Calculated properties

Crystal; Space group; Case; Theory; Remark; Barrier to splitting gaseous NH3 in r2SCAN [eV]
La8Sn5Bi(310) surface; I-4; -; r2SCAN; on the first side of (310), with the saddle 0.49 eV below the gas; 0.00
TiTa2Nb2; I4/mmm; (001) surface; r2SCAN; on the Ti side of (001), with the saddle 0.29 eV below the gas; 0.00
LaSnO(102) surface; P4/nmm; -; r2SCAN; on (102), with the saddle 0.04 eV below the gas; 0.00
Li4Tb3Sn4(011) surface; Immm; -; r2SCAN; on (011), with the saddle 0.05 eV below the gas; 0.00